DFT results

Formula	Symmetry	Case	Method	Result
beta-magnesium molybdate	-	gap: G0W0	the Bethe-Salpeter equation (on r²SCAN's bands)	Bethe-Salpeter binding energy Eb of the first singlet exciton 2.290 eV; splitting between the lowest singlet and the first non-dark singlet 224 meV; exciton singlet–triplet splitting 522.7 meV
tetragonal RbCaSb	P4/nmm, tetragonal	gap: HSE06	the Bethe-Salpeter equation (on r²SCAN's bands)	Bethe-Salpeter binding energy Eb of the first singlet exciton 0.439 eV; energy offset ΔE of the lowest optically bright exciton from the lowest singlet state 143 meV; splitting between the lowest singlet and the first non-dark singlet 143 meV; total oscillator strength f_tot of the first bright exciton 0.39 per nm³; polarization-maximized oscillator strength of the lowest bright excitonic transition 1.2 per nm³; exciton singlet–triplet splitting 80.7 meV
trigonal TiSnO3	P-31m, trigonal	gap: HSE06	the Bethe-Salpeter equation (on r²SCAN's bands)	Bethe-Salpeter binding energy Eb of the first singlet exciton 0.889 eV; energy offset ΔE of the lowest optically bright exciton from the lowest singlet state 0.000 meV; total oscillator strength f_tot of the first bright exciton 0.77 per nm³; polarization-maximized oscillator strength of the lowest bright excitonic transition 1.1 per nm³; exciton singlet–triplet splitting 85.1 meV
Ca2VN3	C2/c	-	the Bethe-Salpeter equation (on r²SCAN's bands)	Bethe-Salpeter binding energy Eb of the first singlet exciton 0.406 eV; energy offset ΔE of the lowest optically bright exciton from the lowest singlet state 33 meV; splitting between the lowest singlet and the first non-dark singlet 33 meV; total oscillator strength f_tot of the first bright exciton 1.78 per nm³; polarization-maximized oscillator strength of the lowest bright excitonic transition 5.3 per nm³; exciton singlet–triplet splitting 68.8 meV